First-principles data

cubic TaFeIrGa (F-43m) / r2SCAN with spin–orbit coupling / E_MCA: -1.4 meV per magnetic atom
RuTa2(P2O7)3 (P21/c) / r2SCAN shifted to the HSE06 gap / refractive index at a wavelength of 589 nm: 0.94
Heusler Rh2NiSn / r²SCAN / orbital-resolved DOS at E_F for Rh 4d (eV⁻¹ per Rh atom): 0.46 / orbital-resolved DOS at E_F for Ni 3d (eV⁻¹ per Ni atom): 1.00 / orbital-resolved DOS at E_F for Sn 5s (eV⁻¹ per Sn atom): 0.008 / orbital-resolved DOS at E_F for Sn 5p (eV⁻¹ per Sn atom): 0.10
hexagonal CoIr (P-6m2) / r2SCAN with spin–orbit coupling / orbital moment of Ir for c-axis magnetisation: 0.011 μ_B / Co orbital magnetic moment (spin quantization axis along a): 0.104 μ_B / Ir orbital magnetic moment (spin quantization axis along a): 0.080 μ_B
4H-ZnS (P63mc), holes / HSE06 with spin–orbit coupling / S (900 K, doping 1e+18 cm⁻³): 719 μV/K / S (900 K, doping 1e+19 cm⁻³): 521 μV/K / S (900 K, doping 1e+20 cm⁻³): 325 μV/K / S (900 K, doping 1e+21 cm⁻³): 146 μV/K
triclinic MnVCl6 (P1) / r2SCAN with spin–orbit coupling / m_L(Mn) with the spin axis along [1 −0.76 −0.68]: -0.005 μ_B / m_L(V) with the spin axis along [1 −0.76 −0.68]: -0.013 μ_B / m_L(Mn) with the spin axis along [0.59 −0.64 1]: 0.005 μ_B / m_L(V) with the spin axis along [0.59 −0.64 1]: -0.035 μ_B
double perovskite La2MgZrO6 / GW (G₀W₀@r2SCAN) / theoretical minimum direct band gap: 6.55 eV / theoretical energy gap including spin-orbit interaction: 6.55 eV / theoretical spin-orbit-corrected direct band-gap energy: 6.55 eV
tetragonal Sc3CoRh2 (P4/mmm) / r²SCAN / C33: 181 GPa
Ba2ZnO3 (C2/c), Eu on Ba's site, site 8f at 0.24 0.1 0.93, in the growth that favours it most / r2SCAN with HSE06 band edges / E_form (E_F at midgap): 0.48 eV
orthorhombic BaSr7Mn2Ti6O24 (Amm2) / r²SCAN / AFM–PM transition temperature T_N: 33 K / T_MF: 127 K / paramagnetic Curie–Weiss temperature: -142 K / spin wave (SW) bandwidth W_SW: 21 meV / minimum magnon velocity v_min: 3.8 km s⁻¹
rhombohedral Eu2Au6Al3 (R-3c) / r²SCAN / magnitude of e²qQ/h at the Au site: 263 MHz / frequency of the uppermost Au NQR line: 141 MHz
orthorhombic BaAg2AuIn (Imm2) / r²SCAN / EFG V_zz (Au): -16.8 ×10²¹ V/m² / η_Q(Au): 0.72